Computed values

* C10H17N7O2 (P-1): r²SCAN+rVV10 shifted to the HSE06 gap refractive index at 589 nm (at 25° from b) 1.54, refractive index at 589 nm (at 38° from a) 1.85, refractive index at 589 nm (at 17° from c) 2.17
* TlCaVF6 (Imma): r²SCAN+U shifted to the HSE06 gap refractive index at 589 nm (along a) 1.62, refractive index at 589 nm (along b) 1.57, refractive index at 589 nm (along c) 1.62
* ZnGeF4 (C2/c): r²SCAN+rVV10 shifted to the HSE06 gap refractive index at 589 nm (at 24° from a) 1.70, refractive index at 589 nm (along b) 1.73, refractive index at 589 nm (at 16° from c) 1.80
* ReP2O7 (P-1): r²SCAN shifted to the HSE06 gap refractive index at 589 nm (nearly perpendicular to the ac plane) 1.74, refractive index at 589 nm (at 24° from c) 1.77, refractive index at 589 nm (at 23° from a) 1.80
* Sr2SnSbAs (P21/m): r²SCAN+rVV10 shifted to the HSE06 gap refractive index at 589 nm (at 33° from a) 3.46, refractive index at 589 nm (at 16° from c) 4.31, refractive index at 589 nm (along b) 4.76
* CuCoCl3 (C2/m): r²SCAN+U+rVV10 shifted to the HSE06 gap refractive index at 589 nm (along b) 1.92, refractive index at 589 nm (perpendicular to the ab plane) 1.96, refractive index at 589 nm (along a) 2.11
* TlOH (P21): r²SCAN+rVV10 shifted to the HSE06 gap refractive index at 589 nm (nearly perpendicular to the ab plane) 2.46, refractive index at 589 nm (at 3° from a) 2.62, refractive index at 589 nm (along b) 2.69
* C8H12Li2N2O13 (P21/m): r²SCAN+rVV10 shifted to the HSE06 gap refractive index at 589 nm (at 28° from a) 1.47, refractive index at 589 nm (along b) 1.80, refractive index at 589 nm (at 38° from c) 1.83
* BiMnF5 (C2/c): r²SCAN+U shifted to the HSE06 gap refractive index at 589 nm (along a) 1.72, refractive index at 589 nm (along b) 1.75, refractive index at 589 nm (perpendicular to the ab plane) 1.77
* PbBiPuO6 (P-31c): r²SCAN shifted to the HSE06 gap refractive index at 589 nm (across c) 2.91, refractive index at 589 nm (along c) 2.56
* TlPbAlF6 (Imma): r²SCAN shifted to the HSE06 gap+SOC refractive index at 589 nm (along a) 1.70, refractive index at 589 nm (along b) 1.72, refractive index at 589 nm (along c) 1.71
* CsNa2SbBr6 (R3): r²SCAN shifted to the HSE06 gap+SOC refractive index at 589 nm (across c) 2.06, refractive index at 589 nm (along c) 2.05
* Li2PbThS4 (P2/m): r²SCAN shifted to the HSE06 gap refractive index at 589 nm (perpendicular to the bc plane) 2.60, refractive index at 589 nm (along b) 2.76, refractive index at 589 nm (along c) 2.82
* Rb2CaUS4 (P2/m): r²SCAN+rVV10 shifted to the HSE06 gap refractive index at 589 nm (at 40° from c) 2.02, refractive index at 589 nm (at 23° from a) 2.13, refractive index at 589 nm (along b) 2.23
* C8H14Cl4CuN4S2 (P-1): r²SCAN+rVV10 shifted to the HSE06 gap refractive index at 589 nm (at 60° from b) 1.71, refractive index at 589 nm (at 22° from a) 1.87, refractive index at 589 nm (at 34° from b) 1.87
* Tl2CdBr8 (C2/m): r²SCAN+rVV10 shifted to the HSE06 gap refractive index at 589 nm (along b) 2.17, refractive index at 589 nm (perpendicular to the ab plane) 2.25, refractive index at 589 nm (along a) 2.33
* NaSn2F5 (P42/nbc): r²SCAN shifted to the HSE06 gap refractive index at 589 nm (across c) 1.73, refractive index at 589 nm (along c) 1.78
* Rb2Nd2PaSe6 (C2/m): r²SCAN+rVV10 shifted to the HSE06 gap refractive index at 589 nm (perpendicular to the ab plane) 2.15, refractive index at 589 nm (along b) 2.55, refractive index at 589 nm (along a) 2.55
* LiFeW2O8 (C2/c): r²SCAN+U shifted to the HSE06 gap refractive index at 589 nm (along b) 2.23, refractive index at 589 nm (at 27° from c) 2.32, refractive index at 589 nm (at 27° from a) 2.39
* NaPmBr4 (P2/m): r²SCAN+rVV10 shifted to the HSE06 gap refractive index at 589 nm (at 29° from a) 1.83, refractive index at 589 nm (along b) 1.87, refractive index at 589 nm (at 27° from c) 1.91
* (UO2)2(C2O4)(OH)2·2H2O (P-1): r²SCAN+rVV10 shifted to the HSE06 gap refractive index at 589 nm (at 24° from b) 1.66, refractive index at 589 nm (at 31° from a) 1.80, refractive index at 589 nm (at 36° from c) 1.82
* Na5LiMn2(CO3)2(PO4)2 (Pm): r²SCAN+U shifted to the HSE06 gap refractive index at 589 nm (along b) 1.55, refractive index at 589 nm (perpendicular to the bc plane) 1.61, refractive index at 589 nm (along c) 1.62
* CsCmS4 (P4/nbm): r²SCAN+rVV10 shifted to the HSE06 gap refractive index at 589 nm (across c) 2.63, refractive index at 589 nm (along c) 2.27
* Bi6O5F8 (P1): r²SCAN shifted to the HSE06 gap+SOC refractive index at 589 nm (nearly perpendicular to the ac plane) 2.14, refractive index at 589 nm (at 21° from a) 2.22, refractive index at 589 nm (at 22° from c) 2.24